First-principles data

amorphous InGaZnO4 quenched at 3 K/ps, O atom (of a hydroxyl; neighbours Ga at 1.88 Å (which has 4 O), In at 2.18 Å (6 O); H at 0.997 Å; 1.0 Å from the defect) at interstitial H (charge +1; as a hydroxyl; nearest metals Ga at 2.3 Å, In at 2.5 Å, In at 2.8 Å, In at 3.1 Å and Zn at 3.2 Å), smeared by 1 eV, energy axis anchored to the peak position measured for ZnO; r2SCAN with half a core hole (remark: such values missed their lab check; a learned potential made the glass); oxygen K-edge photoabsorption onset (defined by σ reaching 0.25 Mb): 533.31 eV; normalized first moment of the O K-edge XAS spectrum over 528–548 eV: 540.25 eV; O K-edge XANES peak energy (peak 1 of 2): 534.8 eV; O K-edge absorption peak energy (2nd of 2 peaks): 540.8 eV